A Tc<sub>Si</sub> center in beta-silicon nitride (charge 0, spin 1/2, about Cs symmetry, nucleus: Tc with 4 N at 1.87 to 2.02 Å, part of the defect and with the most spin) was studied in DD-PBE0 on HSE06 geometries (remark: not checked against measurements), where its ⁹⁹Tc nuclear quadrupole coupling constant (NQCC), eQV_zz/h equals 34.6 MHz.